First-principles data

OFR2 predicts that SnAg2H6 (P-3m1) has a DOS within ~0.2 eV of EF of 0.108 states/eV per atom. DFT-LDA gives Ta6AgAu3 (Amm2) a DOS within ~0.2 eV of EF of 0.640 states/eV per atom. DFT-LDA gives Ni4Nb (I4/m) (constrained to the NbPt4 lattice) a DOS within ~0.2 eV of EF of 1.674 states/eV per atom. r²SCAN predicts that ZnInAs2 (P2/m) has a DOS within ~0.2 eV of EF of 0.376 states/eV per atom, a mean Fermi velocity ⟨vF⟩ of 8.073 10⁵ m/s, a free-carrier plasma energy averaged over all directions of 6.383 eV and a ρ0λ averaged over transport directions of 12.39 10⁻¹⁶ Ω m². HSE12 predicts that W2CGe (R3m) has a DOS within ~0.2 eV of EF of 0.380 states/eV per atom and a mean Fermi velocity ⟨vF⟩ of 6.701 10⁵ m/s. GGA-PBEsol predicts that ZnMnSn (P4/nmm) (on the lattice of MgMnSn) has a DOS within ~0.2 eV of EF of 0.715 states/eV per atom, a spin polarization near the Fermi level of -23.03 % and a maximum site-projected spin moment of 2.762 μB. vdW-DF-cx predicts that Ni2LaCaSi4 (Amm2) (at 2 gigapascals) has a DOS within ~0.2 eV of EF of 0.420 states/eV per atom. HSE predicts that NiPd2RuGe2 (P-4m2) (+1.5% uniaxial deformation along [001], cell otherwise fixed) has a DOS within ~0.2 eV of EF of 0.471 states/eV per atom. MVS gives CuCo3Ti4 (Pmmm) (sheared by +4.5% between the [100] and [010] axes) a DOS within ~0.2 eV of EF of 0.684 states/eV per atom, a spin polarization near the Fermi level of 54.61 % and a maximum site-projected spin moment of 1.400 μB. HSE gives PtCdAgZn (P4mm) (on the lattice of PtAuAgZn) a DOS within ~0.2 eV of EF of 0.243 states/eV per atom. DFT-LDA gives InIrFeZr (F-43m) (constrained to the TiFeIrIn lattice) a DOS within ~0.2 eV of EF of 0.212 states/eV per atom, a mean Fermi velocity ⟨vF⟩ of 2.702 10⁵ m/s and a maximum site-projected spin moment of 0.000 μB. r²SCAN predicts that Ag2LaMg2 (I4/mmm) has a DOS within ~0.2 eV of EF of 0.658 states/eV per atom, a free-carrier plasma energy averaged over all directions of 5.298 eV, a ħω_p,ab of 5.390 eV, a c-axis unscreened plasma energy of 5.111 eV, a ρ0λ averaged over transport directions of 10.98 10⁻¹⁶ Ω m² and a ρλ perpendicular to the c-axis of 10.78 10⁻¹⁶ Ω m². mBEEF gives AlNi2Y (P4/mmm) (constrained to the ScNi2Al lattice) a DOS within ~0.2 eV of EF of 0.534 states/eV per atom and a mean Fermi velocity ⟨vF⟩ of 5.151 10⁵ m/s. r2SCAN+SOC predicts that Ag2Al3 (I4/mmm) (on the lattice of Ru2Al3) has a DOS within ~0.2 eV of EF of 0.378 states/eV per atom. GGA-PBEsol gives Hf2ZnN (Cmcm) a DOS within ~0.2 eV of EF of 0.417 states/eV per atom, an isotropic shear modulus μ (Hill approximation) of 104.2 GPa, an aggregate Young's modulus Y (VRH) of 258.4 GPa, a ν_VRH of 0.240, a speed of sound (longitudinal, polycrystalline) of 4.966 km s⁻¹ and a polycrystalline transverse sound velocity of 2.906 km s⁻¹. MS2 predicts that W2N (P63/mmc) (+0.8% biaxial strain parallel to (0001)) has a DOS within ~0.2 eV of EF of 0.638 states/eV per atom. r²SCAN gives Cu4AuZr (F-43m) a DOS within ~0.2 eV of EF of 0.526 states/eV per atom, a free-carrier plasma energy averaged over all directions of 4.227 eV and a ρ0λ averaged over transport directions of 11.08 10⁻¹⁶ Ω m². revTPSS predicts that Sn2Zr3Sc (P-4m2) has a DOS within ~0.2 eV of EF of 0.893 states/eV per atom. vdW-DF3-opt1 predicts that Hf2Ir (I4/mcm) has a DOS within ~0.2 eV of EF of 0.918 states/eV per atom. DFT-LDA gives Zr3O (P6322) a DOS within ~0.2 eV of EF of 0.731 states/eV per atom. HSE12s predicts that Al3Pd2La (P6/mmm) has a DOS within ~0.2 eV of EF of 0.399 states/eV per atom. MS2 predicts that BaPtAl2 (R-3m) has a DOS within ~0.2 eV of EF of 0.739 states/eV per atom and a mean Fermi velocity ⟨vF⟩ of 4.417 10⁵ m/s. WC gives CuLaAs (P63/mmc) (constrained to the LaAgAs lattice) a DOS within ~0.2 eV of EF of 0.953 states/eV per atom. GAM gives AuCaSi (P4/nmm) a DOS within ~0.2 eV of EF of 0.527 states/eV per atom.